Q: What does r²SCAN give for C3Hf2Ti [No. 164] (temperature: 2000, phases: crystal)?
A: The volume of the crystal at 2000 K from ab initio molecular dynamics is 12.33 Å^3/atom.